1. InGaZnO4 in the amorphous phase, O atom (bonded to 1 In, 1 Ga and 1 Zn; 3.67 Å from the defect) at an O vacancy (charge +2; the missing O was bonded to 2 In, 1 Ga and 1 Zn; nearest metals Ga at 2.2 Å, Zn at 2.4 Å, In at 2.4 Å, In at 3.0 Å and Zn at 3.4 Å): r2SCAN (remark: such values missed their lab check; a learned potential made the glass; the sign means little, as η is near 1) quadrupole coupling C_Q of ¹⁷O -4.75 MHz, field-gradient asymmetry η 0.93